First-principles data

compound  symmetry  system  theory  result
ZrSnS4  P-3m1  Cl substituting for S (site 2 of 4), 1 in 24  PBE+D3(BJ)  substitutional energy -0.13 eV
HfSnSe₄  #10  -  PBE+D3(BJ)  cell length a 6.002 Å; b 3.761 Å; c-axis lattice parameter 6.681 Å